Simulation summary

compound & symmetry & case & theory & remark & result \\
\hline
MgTiAuAg & F-43m & Cu substituting for Ag, 1 in 8 & SevenNet-0 (machine-learned potential) & - & substitution energy -0.11 eV \\
Rb3TaS2Se2 & Fmm2 & As substituting for S, 25% As & r2SCAN+rVV10 & - & theoretical widest gap near the Fermi level 1.523 eV; theoretical gap between filled and empty levels 0.335 eV \\
TiMnRhCo & F-43m & (110) surface, 8.4 Å film & DFT-PBEsol & - & net moment 1.04 μB per atom \\
Ru-Pt compound Ru$_{3}$Pt$_{2}$ & I4/mmm & - & DFT-r2SCAN & - & density of states within about 0.4 eV of the Fermi level 1.044 states/eV per atom \\
Hf$_{2}$Se$_{2}$Te$_{4}$Ti & - & $\mathrm{Br_{Te}}$ center (next to 3 Hf) in a sheet, on 1 of 12 sublattice sites & v2-sregTM & doubtful & density of states within about 0.4 eV of the Fermi level 0.352 states/eV per atom \\
HfZr$_{2}$NbN$_{4}$ (hafnium zirconium niobium nitride) & P4/mmm & (110) slab, 9.0 Å slab & DFT-HSE06 & doubtful: it includes the strain energy of another functional's geometry & surface energy 1.42 J/m² \\
Pb$_{2}$CdSnTe$_{4}$ (lead cadmium tin telluride) & P4mm & (110) slab, 6.3 Å slab & DFT-HSE06 & doubtful: it includes the strain energy of another functional's geometry & surface energy 0.11 J/m² \\
ScMnF$_{5}$ (scandium manganese fluoride) & C2/c & neutral $\mathrm{Cu_{i}}$ center, 28-atom supercell & DFT (LDA) & - & theoretical gap between filled and empty levels 0.738 eV \\
Ba$_{2}$AuSb (barium gold antimonide) & - & thin film exposing the (110) face, thickness ≈ 12 Å, indices referred to the ordered cell, P substituted for the outermost Sb & DFT-HSE06 & - & electron affinity 2.13 eV \\
Fe-Sn compound Fe$_{3}$Sn & - & thin film exposing the (10-10) face, ~9 Å thick & DFT-HSE06 & - & density of states within about 0.2 eV of the Fermi level 0.266 states/eV per atom; spin polarisation near the Fermi level -27.88 %; largest spin moment on one atom 3.044 μB \\
Hf2CrN3 & I4/mmm & (001) surface, 6.6 Å film & DFT-HSE06 & - & work function 2.07 eV \\
V2RhC & P63/mmc & (11-20) surface, 5.7 Å film & PET-OMat-S (machine-learned potential) & - & surface energy 2.80 J/m² \\
Pt$_{2}$PdF$_{9}$ (platinum palladium fluoride) & P321 & neutral $\mathrm{V_{Pt}}$ center, 36 atoms per supercell, pure elements as reference & optB88-vdW & doubtful: it includes the strain energy of another functional's geometry & defect formation energy 1.75 eV \\
SiTe$_{2}$ (silicon ditelluride) & C2/c & $\mathrm{B_{Si}}$ center, on 1 of 12 sublattice sites & r2SCAN+D3(BJ)-ATM+SOC & - & substitution energy 1.61 eV \\
Rh-Au-In compound RhAuIn$_{4}$ & P4/mmm & (101) slab, 11.1 Å slab & DFT-PBEsol & - & surface energy 0.84 J/m² \\
Ba2FeNbO6 & Fm-3m & - & CAM-B3LYP & not the ground state & theoretical widest gap near the Fermi level 5.712 eV; theoretical gap between filled and empty levels 5.712 eV; largest spin moment on one atom 4.220 μB \\
Sc3RhAu2 & P4/mmm & (101) surface, 9.4 Å film & vdW-DF3-opt2 & doubtful & density of states within about 0.2 eV of the Fermi level 0.904 states/eV per atom \\
MgZnSi2P4 & I-4 & - & SCAN+rVV10 & - & hole mass (harmonic mean over directions) 0.335 m_e \\
ordered TiPdIn$_{0.5}$Ga$_{0.5}$ & P-6m2 & neutral $\mathrm{V_{Ga}}$ center, 36-atom supercell & HISS & - & density of states within about 0.4 eV of the Fermi level 0.490 states/eV per atom \\
Ru-Ga-Al compound Ru$_{3}$Ga$_{2}$Al & Cmmm & (100) slab, 4.2 Å slab & DFT-PBEsol & - & surface energy 2.29 J/m² \\
La-Sc-Sn compound La$_{9}$ScSn$_{2}$ & P4/mmm & $\mathrm{In_{Sn}}$ center, on 1 of 4 sublattice sites & PET-MAD-S 1.6 (machine-learned potential) & - & substitution energy 0.62 eV \\
ordered BeSe$_{0.5}$Te$_{0.5}$ & I-42d & - & WC & doubtful & mean electron mass 0.34 electron masses \\
CaSi$_{3}$ (calcium silicide) & I4/mmm & $\mathrm{Bi_{Si}}$ center (site 2 of 2), on 1 of 48 sublattice sites & DFT-HSE06 & - & density of states within about 0.4 eV of the Fermi level 0.274 states/eV per atom \\
AgZn4 & I4/m & (110) surface, 8.7 Å film & r2SCAN+D3(BJ)-ATM & - & theoretical band gap 0.00 eV \\
Sc-Ru-Zn compound Sc$_{2}$RuZn$_{4}$ & P4/nmm & $\mathrm{Y_{Sc}}$ center (10-fold site), on 1 of 8 sublattice sites & DFT-r2SCAN & - & density of states within about 0.4 eV of the Fermi level 0.263 states/eV per atom \\
H$_{2}$SSeY$_{2}$ & P-3m1 & - & DFT-PBEsol & - & volume 15.3 Å³ per atom \\
V3Te & Pm-3n & I substituting for Te, 1 in 8 & PET-OMAD-S (machine-learned potential) & - & substitution energy 1.85 eV \\
AuCu3Sn2Bi2 & P3m1 & neutral Bi vacancy (next to 3 Au and 3 Cu), 32-atom cell, from the pure elements & DFT-HSE06 & doubtful: it includes the strain energy of another functional's geometry & defect formation energy 0.85 eV \\
Zr-Ga-Al compound Zr$_{3}$Ga$_{3}$Al & C2/m & (100) slab, 9.7 Å slab & DFT-HSE06 & - & work function 3.73 eV \\
Ru-Ni compound Ru$_{4}$Ni$_{3}$ & C2/m & (001) slab, 15.2 Å slab & DFT (LDA) & - & work function 4.72 eV \\
perovskite H$_{3}$LiNi & - & neutral $\mathrm{V_{H}}$ center, 40-atom supercell & M11-L & doubtful & density of states within about 0.4 eV of the Fermi level 0.183 states/eV per atom \\
C$_{2}$SiTi & Pmc2$_{1}$ & - & AM05 & - & theoretical widest gap near the Fermi level 0.506 eV; theoretical gap between filled and empty levels 0.506 eV \\